- amorphous In-Ga oxide (In:Ga = 1:2), O atom (bonded to 1 In and 2 Ga at 1.82 to 2.07 Å), defect-free, quenched sample 8: r2SCAN with semicore states (remark: such values missed their lab check; a learned potential made the glass) electric quadrupole coupling constant C_Q of the O-17 nucleus 5.56 MHz
- amorphous In2O3, O atom (bonded to 3 In at 2.06 to 2.14 Å) (the higher in coupling of 2 such), defect-free, quenched sample 6: LAK on r2SCAN geometries (remark: such values missed their lab check; a learned potential made the glass) electric quadrupole coupling constant C_Q of the O-17 nucleus 4.77 MHz
- non-crystalline In-Zn oxide of metal composition In:Zn = 1:5, O atom (bonded to 1 In and 3 Zn; 3.01 Å from the defect) at interstitial H (charge -1; as a hydroxyl; nearest metals Zn at 2.4 Å, Zn at 2.4 Å, Zn at 2.5 Å, Zn at 2.6 Å and Zn at 2.6 Å): LAK on r2SCAN geometries (remark: such values missed their lab check; a learned potential made the glass; it may ionize in a larger cell; metals trap two of the electrons, and in HSE06 such forms are almost never as stable as charge +1; includes a lasting rearrangement of the glass) electric quadrupole coupling constant C_Q of the O-17 nucleus -2.20 MHz
- non-crystalline Ga-Zn oxide of metal composition Ga:Zn = 5:1, O atom (bonded to 3 Ga; 3.27 Å from the defect) at an O vacancy holding one H (charge -1; as H on metal; the missing O was bonded to 2 Ga and 2 Zn; nearest metals Zn at 1.6 Å, Ga at 1.8 Å, Ga at 2.1 Å, Zn at 2.2 Å and Ga at 3.2 Å): HSE06 on r2SCAN geometries (remark: such values missed their lab check; a learned potential made the glass; metals trap two of the electrons) electric quadrupole coupling constant C_Q of the O-17 nucleus -5.74 MHz
- amorphous In-Ga-Zn-O (In:Ga:Zn = 2:3:1), O atom (bonded to 3 Ga and 1 Zn at 1.87 to 2.29 Å), defect-free, quenched sample 7: LAK on r2SCAN geometries (remark: such values missed their lab check; a learned potential made the glass) electric quadrupole coupling constant C_Q of the O-17 nucleus 2.26 MHz
- non-crystalline Ga-Zn oxide of metal composition Ga:Zn = 2:1, O atom (bonded to 1 Ga and 2 Zn; 2.78 Å from the defect) at an O vacancy holding two H (charge +2; as one H on metal and a hydroxyl; the missing O was bonded to 2 Ga and 1 Zn; nearest metals Ga at 1.8 Å, Ga at 1.9 Å, Zn at 3.2 Å, Ga at 3.4 Å and Ga at 3.5 Å): r2SCAN (remark: such values missed their lab check; a learned potential made the glass) electric quadrupole coupling constant C_Q of the O-17 nucleus 4.83 MHz, EFG asymmetry parameter η 0.75
- amorphous In-Ga-Zn oxide (In:Ga:Zn = 3:2:1), O atom (bonded to 1 In, 2 Ga and 1 Zn at 1.91 to 2.30 Å), defect-free, quenched sample 5: LAK on r2SCAN geometries (remark: such values missed their lab check; a learned potential made the glass; the sign means little, as η is near 1) electric quadrupole coupling constant C_Q of the O-17 nucleus -3.40 MHz
- amorphous In-Ga-Zn-O (In:Ga:Zn = 1:1:4), O atom (bonded to 1 Ga and 3 Zn; 2.47 Å from the defect) at an O vacancy holding two H (charge +2; as one H on metal and a hydroxyl; the missing O was bonded to 2 In and 2 Zn; nearest metals In at 1.9 Å, Zn at 2.1 Å, Zn at 2.2 Å, Ga at 3.1 Å and In at 3.2 Å): r2SCAN (remark: such values missed their lab check; a learned potential made the glass) electric quadrupole coupling constant C_Q of the O-17 nucleus 2.97 MHz, EFG asymmetry parameter η 0.85